Computed values

Crystal & Symmetry & Case & Theory & Remark & Result \\
\hline
SiO$_2$/Si(001) structure after nitridation & - & Si atom (bonded to 1 O at 1.66 Å, 1 S at 2.12 Å and 2 Si at 2.34 to 2.35 Å; bonded to the added S; 1.2 Å into the Si from the interface) at a regular Si-Si bond with added S (charge 0; 0.9 Å into the Si from the interface) in a stack & PBEsol ΔSCF on HSE06 geometries & atoms' shifts narrowly missed their lab check; one small model of the interface; the frozen core made Si's shifts 12% too large in test molecules & core-level Si 2p binding-energy shift (relative to the mean line inside the Si without the defect) 1.30 eV; initial-state part of the Si 2p shift (relative to the mean line inside the Si without the defect) 0.93 eV; final-state (screening) part of the Si 2p shift (relative to the mean line inside the Si without the defect) 0.37 eV \\
trigonal Nb$_2$N & P$\bar{3}$1m, trigonal & Ga$_{\mathrm{i}}$ defect & RPBE on r²SCAN geometries & not checked against measurements; it pushes an atom of N off its site & solution energy (against bulk Ga) 4.46 eV \\